Simulation summary

r2SCAN+rVV10 gives a free-standing (110) film of 7 cation layers cut from cubic (fluorite, Fm-3m) CeO2 (bare) (remark: not checked against measurements) a mean cation–O bond length for 3-coordinate O at the surface of 2.31 Å.
rev-vdW-DF2 predicts that an ordered monolayer of the silanetriol C4H12O3Si (O-H* + R-Si(OH)3 → O-Si(OH)2R* + H2O, R = butyl) on β-phase Si₃N₄(0001) (areal densities: OH 6.0 nm⁻², NH 6.0 nm⁻²) (remark: not checked against measurements; the silanes aren't cross-linked; a small difference, which magnifies errors) has a reaction energy per additional molecule as coverage goes from 2.00 to 4.00 nm⁻² (negative if favourable) of -0.6 eV.
B3LYP-D4/C-PCM gives the aqueous cleavage of the Si-O bond of Si(OSiH3)(OH)2-OSiH3 (a cluster model of SiO2) by acid hydrolysis with H3O⁺ (3 further explicit waters, etchant at 1 mol/L, associative path) (remark: this method missed its lab check; probably too high, as the hydronium must stay beside the bond) a free energy rise between the two structures that determine the ωB97M-V barrier (25 °C) of 96.6 kJ/mol.
r2SCAN + T-matrix and Boltzmann transport predicts that As-site Sn (SnAs) in cubic BAs in F4̄3m (defects of charge -1 at 1 × 10²⁰ cm⁻³, no scattering by free electrons or holes) (remark: this method missed its lab check on dopants that give free carriers) has a ⟨τ_ph-def⁻¹⟩ at 1.5 THz of 0.12 ns⁻¹, a ⟨τ_ph-def⁻¹⟩ at 2 THz of 0.48 ns⁻¹, a ⟨τ_ph-def⁻¹⟩ at 3 THz of 6.2 ns⁻¹, a ⟨τ_ph-def⁻¹⟩ at 4 THz of 82 ns⁻¹, a ⟨τ_ph-def⁻¹⟩ at 6 THz of 41 ns⁻¹ and a ⟨τ_ph-def⁻¹⟩ at 8 THz of 28 ns⁻¹.
one-shot HSE06 on r2SCAN+rVV10 orbitals and geometries gives an antipolar Pbca HfO₂ (001) slab in vacuum (6 cation layers) (indices based on a 10.0 × 5.2 × 5.0 Å unit cell, -1.5% in-plane biaxial strain, no adsorbates) (remark: not checked against measurements; the k-mesh can miss a band edge) a bulk-referenced electron affinity (average of the two surfaces) of 2.32 eV.
r2SCAN+rVV10 gives wurtzite-type GaN with gadolinium substituted on 8.33% of the cation sites ((0001) film, ε_xx = ε_yy = -3%, single SQS cell (Ga₄₄Gd₄N₄₈)) a crystallographic density of 6.660 g/cm³, an ω_eff,⊥ of the polar phonons (⊥ c) of 563 1/cm and an effective frequency of polar phonons polarised along c of 534 1/cm.
HSE06-D3//r2SCAN+rVV10 predicts that Si(OEt)4 adsorbed on Si0.5Ge0.5(100)-(2×1), with one H on each dimer atom (molecular adsorbate, areal density 0.82 nm⁻²) (remark: not checked against measurements; one random arrangement of the alloy) has an adsorption energy (negative if bound) of -0.71 eV.
r2SCAN-D4//ωB97X-D3(BJ) gives the encounter complex of Ru(CO)₃ and NH₃ en route to the oxidative-addition product RuH(NH₂)(CO)₃ in the gas phase (multiplicity = 1) (remark: not checked against measurements) a H(298 K) − ΣH(free reactants, 298 K) of -151.6 kJ/mol.
PBE0-D3(BJ)//ωB97X-D3(BJ) gives the PtCl₂(CO)₂···SiF₂ reactant complex on the gas-phase insertion pathway to Pt(SiClF₂)Cl(CO)₂ (multiplicity = 1) (remark: not checked against measurements) a H(298 K) − ΣH(free reactants, 298 K) of -30.4 kJ/mol.
transition-state theory on RPBE//r2SCAN+rVV10 gives the reaction Si-H* + Si2Cl6 → Si-Si(SiCl3)Cl2* + HCl (ligand exchange on a hydrogen-ended surface; SiCl3 = trichlorosilyl) on H/Si(111) at a coverage of one H on each first-layer Si (1.15 nm² supercell) (remark: not checked against measurements) a log10 of the pseudo-first-order rate constant (s⁻¹) for reaction of a free site with the gas at 1 Torr and 100 °C of -42.9, a log10 of the pseudo-first-order rate constant (s⁻¹) for reaction of a free site with the gas at 1 Torr and 200 °C of -33.7, a log10 of the pseudo-first-order rate constant (s⁻¹) for reaction of a free site with the gas at 1 Torr and 300 °C of -27.7 and a log10 of the pseudo-first-order rate constant (s⁻¹) for reaction of a free site with the gas at 1 Torr and 400 °C of -23.4.
scalar-relativistic r2SCAN predicts that an isolated pair of neutral Ga and Tl atoms (lowest electronic state found) has a highest occupied molecular orbital energy at a separation of 2.4 Å of -4.19 eV.
HSE06 ΔSCF gives a Si atom (bonded to 4 O at 1.60 to 1.63 Å; 5.2 Å into the amorphous SiO2 from the interface) in a stack of SiO2 on Si(001) under 1.5% biaxial tension (remark: atoms' shifts narrowly missed their lab check; one small model of the interface; the frozen core made Si's shifts 12% too large in test molecules; includes this model's interface dipole) a core-level shift (CLS) of Si 2p from its mean binding energy at interior sites of the silicon layer of 4.35 eV.
rev-vdW-DF2 predicts that NH₃/Ir(111) with 1.9 EtCp nm⁻² preadsorbed (surface cell area 1.61 nm²) has a net QTAIM charge on the adsorbate of 0.19 e, a ΔΦ (after minus before adsorption) of -0.24 eV and a harmonic ν_max of the adsorbate of 3419 1/cm.
r2SCAN predicts that an O atom (bonded to 1 In, 1 Ga and 1 Zn; 3.04 Å from the defect) at interstitial H (charge -1; as H on metal; nearest metals In at 1.8 Å, In at 2.9 Å, Zn at 3.3 Å, In at 3.4 Å and Zn at 3.5 Å) in low-density a-InGaZnO₄ (ρ = 5.24 g/cm³) (remark: not checked against measurements; a learned potential made the glass; usually not the lowest form at this charge; without the cell's charged background, about 0.2 eV higher per unit of positive charge; with the core hole its sign may differ) has an O 1s binding energy shift in the initial-state approximation, relative to the O mean in the pristine film of -0.47 eV and a defect-induced initial-state shift in the O 1s binding energy of the same atom of -0.23 eV.
transition-state theory on optB88-vdW//r2SCAN+rVV10 gives bis(cyclopentadienyl)dimethylhafnium adsorbed on a full inhibitor layer of aniline (bound by aniline → C6H6N* + ½ H2; 2.0 per nm²) on clean W(110) (1.48 nm² supercell) (remark: not checked against measurements; with estimated vibrations) an Arrhenius E_des for intact molecular desorption at 250 °C of 0.91 eV, a log10 k_des (k_des in s⁻¹) for desorption of the intact molecule at 150 °C of 6.9, a log10 k_des (k_des in s⁻¹) for desorption of the intact molecule at 250 °C of 9.0 and a log10 k_des (k_des in s⁻¹) for desorption of the intact molecule at 350 °C of 10.4.
In the lab, Ge (Fd-3m) shows a defect level above the valence band of 0.13 eV (for Ag, acceptor, first level) and a defect level below the conduction band of 0.09 eV (for Ag, acceptor). HISS gives a substitutional Ag dopant (AgGe) in diamond-cubic Ge in Fd3̄m (μ_tot(q = 0) = 1 μB, μ_tot(q = -1) = 2 μB) (remark: the spin is unsure; this method missed its lab check) a trap level E_t − E_v (0/-) of 0.34 eV and a trap depth E_c − E_t (0/-) of 0.73 eV.
RPBE//rev-vdW-DF2 gives CH₃N(CH)N/Pt(111) (remark: the same calculation in rev-vdW-DF2 missed its lab check) a ΔE_f (vs. CH₄(g), NH₃(g), H₂(g)) of 4.99 eV.
optB88-vdW//rev-vdW-DF2 predicts that Si-terminated PtSi(011) slab (axes b < a < c) carrying adsorbed CHCC (remark: the same calculation in rev-vdW-DF2 missed its lab check) has a formation energy w.r.t. CH₄(g) + H₂(g) of 5.42 eV.
ωB97X-D3(BJ) predicts that gaseous SiCpCl3⁻ (doublet, anion of: trichloro(cyclopentadienyl)silane) has a shortest distance from the central silicon atom to a ligand carbon atom of 1.931 Å, a center-to-ligand d_max(Si–C) of 3.755 Å, a shortest distance from the central silicon atom to a ligand chlorine atom of 2.124 Å, a center-to-ligand d_max(Si–Cl) of 2.306 Å, a Cl-Si-Cl bond angle (min.) of 98 deg and a θ_max(Cl–Si–Cl) of 155 deg.
PBE0-D3(BJ)//ωB97X-D3(BJ) gives the Cl⁻ + InH₂⁺ ion-pair channel of gas-phase InH₂Cl under electron impact (remark: not checked against measurements) a thermodynamic threshold (T = 0 K) of 7.33 eV.
transition-state theory on ωB97M-V//r2SCAN+rVV10 gives (2,4-dimethylpentadienyl)(ethylcyclopentadienyl)ruthenium adsorbed on methylated amorphous SiO2 (a model of SiOCH), with 2.8 Si-CH3 and 1.4 OH per nm² (1.45 nm² cell) (remark: not checked against measurements; one patch of a glass that a learned potential made; the slab may have a lower form) an Arrhenius E_des for intact molecular desorption at 250 °C of 0.96 eV, a log10 k_des (k_des in s⁻¹) for desorption of the intact molecule at 150 °C of 6.7, a log10 k_des (k_des in s⁻¹) for desorption of the intact molecule at 250 °C of 8.9, a log10 k_des (k_des in s⁻¹) for desorption of the intact molecule at 350 °C of 10.4 and a log10 k_des (k_des in s⁻¹) for desorption of the intact molecule at 450 °C of 11.4.
LC-ωPBE-D3(BJ)/SMD//B3LYP-D4 gives the aqueous cleavage of the Si-N bond of Si(OH)3-NHSiH3 (a cluster model of silicon nitride) by NH2O⁻ (3 further explicit waters, etchant at 1 mol/L, associative path) (remark: this method missed its lab check) a G(reactant complex) − G(separated reactants) at 25 °C of -14.2 kJ/mol, a relative Gibbs energy of TS1 (Si-O formation, 25 °C, separated reactants taken as zero) of 24.6 kJ/mol, a G_rel of the 1st intermediate (adduct, T = 25 °C, referenced to separated reactants) of -4.5 kJ/mol, a Gibbs free energy of the second transition state (H transfer) relative to the separated reactants at 25 °C of 38.8 kJ/mol, a G(INT2, adduct) − G(separated reactants) at 25 °C of 32.9 kJ/mol and a free energy of the product complex with respect to the isolated reactants at 25 °C of -25.2 kJ/mol.
RPBE//rev-vdW-DF2 gives the reaction RuO(cymene)* → RuO* + cymene* on Ru(0001) (cymene: p-cymene) (remark: only an estimate, as no saddle converged) a forward barrier E_a,fwd, referenced to the adsorbed reactant of 1.82 eV.
DLPNO-CCSD(T)/CBS//B3LYP-D4 plus ωB97M-V/SMD solvation gives the SiF(OH)₂(CH₃) + H₂O reaction yielding CH₄ + SiF(OH)₃ in water (1 mol dm⁻³ in pure water, undissociated forms, no explicit solvent) (remark: checked against only a few measurements) a ΔG of reaction (25 °C) of -96.0 kJ/mol.
scalar-relativistic Hartree-Fock gives the boron–tungsten neutral-atom pair in isolation (head-on approach along the lowest potential curve found, at the stated c.m. energy) (remark: not checked against measurements) a r_min(E = 1000 eV) of 0.4159 Å and a r_min(E = 3000 eV) of 0.271 Å.
DD-PBE0 gives a hole-induced peroxide defect in amorphous In₂O₃ (self-trapped holes, net charge +2) (within a few Å of a VBM O site, initial bonds: O–In 2.06 Å, O–In 2.15 Å, O–In 2.17 Å) (remark: a learned potential made the glass; not checked against measurements, and a related check on crystals missed; one site in one model) a trap depth E_c − E_t (2+/0) of 1.18 eV and a trap level E_t − E_v (2+/0) of 1.36 eV.
PBEsol ΔSCF on HSE06 geometries gives a Si atom (bonded to 4 O at 1.61 to 1.65 Å; 6.4 Å into the amorphous SiO2 from the interface) in a stack of all-amorphous Al₂O₃-on-SiO₂ stack (remark: atoms' shifts narrowly missed their lab check; one small model of the interface; the frozen core made Si's shifts 12% too large in test molecules) a Si 2p chemical shift from the average binding energy in the bulk-like region of the amorphous SiO₂ of 0.20 eV, an initial-state component of the silicon 2p chemical shift from the mean peak position inside the amorphous SiO₂ of 0.21 eV and a total minus initial-state Si 2p core-level shift (both relative to the mean line inside the amorphous SiO₂) of -0.01 eV.
HSE06 on r2SCAN geometries gives an In atom (neighbours O at 2.09, 2.14, 2.24, 2.25, 2.37 and 2.39 Å; nearest metal Ga at 3.14 Å; 4.68 Å from the defect) at an O vacancy (charge +1; the missing O was bonded to 1 In, 2 Ga and 1 Zn; nearest metals Ga at 1.8 Å, In at 2.3 Å, Zn at 2.7 Å, Ga at 2.8 Å and Zn at 3.2 Å) in amorphous In-Ga-Zn oxide (In:Ga:Zn = 1:4:1) (remark: a learned potential made the glass; this form is never the stable one in HSE06) a spin-up minus spin-down s-electron count in the atomic PAW sphere of 0.003 electrons, an α minus β p-electron population in the atom's PAW sphere of 0.000 electrons and a spin-up minus spin-down d occupation in the atom's PAW sphere of 0.000 electrons.
harmonic transition-state theory on RPBE//rev-vdW-DF2 predicts that the dissociation of adsorbed CH₃NC(CH₃)NCH into adsorbed CH₂NC(CH₃)NCH and H on the Al/Co-terminated CoAl(110) surface has a log10 of the forward rate constant in s⁻¹ at 200 °C of 1.9, a log10 of the forward rate constant in s⁻¹ at 300 °C of 3.7, a log10 of the forward rate constant in s⁻¹ at 400 °C of 4.9 and a log10(k_rev/s⁻¹) at 300 °C, per site at unit coverages of 5.0.
r2SCAN-D4//ωB97X-D3(BJ) gives the gas-phase dissociation SnF4(PH3) → SnF3(PH3) + F (remark: not checked against measurements) a bond dissociation energy at 0 K of 4.64 eV.
RPBE + Boltzmann transport predicts that PtPb in P63/mmc (remark: the same calculation in r2SCAN missed its lab check) has an a-axis phonon-limited resistivity at 373 K of 22.7 micro-ohm cm, a c-axis phonon-limited resistivity at 373 K of 43.3 micro-ohm cm and a direction-averaged phonon-limited resistivity at 373 K of 27.0 micro-ohm cm.
HSE06 on r2SCAN geometries predicts that an In atom (bonded to 4 O at 2.05 to 2.15 Å) in amorphous indium gallium zinc oxide with an atomic ratio of In:Ga:Zn = 2:1:1 (pristine structure from quench run 5) (remark: such values missed their lab check, which had only other elements; a learned potential made the glass) has a ¹¹⁵In nuclear quadrupole coupling constant (C_Q) of 390 MHz.